Calculated properties

iron monoaluminide (FeAl) (space group R3̄m); r²SCAN; bulk modulus: 134 GPa [observed: FeAl (Pm-3m): bulk modulus = 138 GPa (298 K, isothermal)]
C10H10BrClN2OS (space group P-1); r²SCAN+rVV10; bulk modulus: 13 GPa
SnPt₅ (space group Cmmm); r²SCAN; bulk modulus: 237 GPa
Al₂ZnRh₄Mg (space group P4/mmm); r²SCAN; bulk modulus: 189 GPa